1. tBuNH2 adsorbed on Si(100)-(2×1), with one OH and one H on each dimer, and every OH on the same side of the row, not dissociated, surface concentration 0.85E14 cm-2: r2SCAN+rVV10 surface distortion energy 0.23 eV, energy cost of distorting the adsorbate from its free geometry to its adsorbed geometry 0.01 eV, ΔE_int of the deformed adsorbate and slab -1.17 eV, nonlocal correlation contribution to the adsorption energy (dispersion) -0.26 eV
2. Cu self-diffusion along the Σ27 (115)[1-10] symmetric tilt grain boundary in fcc Cu: RPBE (remark: the same calculation in r2SCAN missed its lab check; may depend on the cell's width) activation energy in the easiest direction minus the bulk value -0.64 eV
3. gas-phase reaction Zn(C2H5)(hfac) → ZnH(hfac) + C2H4, hfac: hexafluoroacetylacetonate: ωB97M(2)//PBE0-D3(BJ) (remark: the same calculation in ωB97M-V missed its lab check) reaction enthalpy Δ_rH at T = 298 K 103.2 kJ mol⁻¹
4. Ia-3 phase of In2O3 in which lutetium substitutes for 6.25% of the indium atoms (1.9×10²¹ dopants per cm³), ordered array of neutral impurities, 6 nearest-neighbor O, pure host's r2SCAN lattice, local symmetry 2, spin-orbit coupling neglected: TASK on r2SCAN geometries (remark: not checked against measurements; another form is close in energy, and other methods may prefer it) VBM shift upon doping, with host-core alignment -0.024 eV, spectral weight retained by the valence band edge 94 %, Lu character at the top of the valence band 0.2 %, dopant-induced CB edge shift (host-core reference) 0.179 eV, spectral weight P_Km(k) of the conduction band edge state 97 %, Lu contribution to the conduction band minimum 1.7 %
5. TiAs (space group P63/mmc), r2SCAN structure: r2SCAN+SOC + Boltzmann transport with a constant mean free path (remark: the same calculation in r2SCAN missed its lab check) low-field ordinary Hall constant at 295 K for a field applied along the a direction (positive if hole-like) -1.78 ×10⁻¹⁰ m³/C, low-field ordinary R_H (295 K, H ∥ c) -3.00 ×10⁻¹⁰ m³/C, orientation-averaged normal Hall coefficient at 295 K (low field, negative for n-type conduction) -2.18 ×10⁻¹⁰ m³/C
6. gas-phase reaction SbMe2(NHMe) → SbMe2 + NHMe: CCSD(T)//PBE0-D3(BJ) (remark: not checked against measurements) bond dissociation enthalpy, ΔH_298 248.3 kJ mol⁻¹
7. dissociative attachment process e + PdH2 → H + PdH⁻ in the gas phase: B2GP-PLYP-D3(BJ)//ωB97X-D3(BJ) (remark: not checked against measurements; a species has a lower, rearranged form) thermochemical onset at 0 K -0.26 eV
8. In-Ga-Zn oxide (amorphous, 3:1:2 metal atomic ratio), In atom (bonded to 5 O at 2.10 to 2.20 Å), melt-quench model no. 4, without defects: r²SCAN (remark: such values missed their lab check, which had only other elements; a learned potential made the glass; the sign means little, as η is near 1) QCC C_Q for In-115 -148 MHz, quadrupolar asymmetry 0.96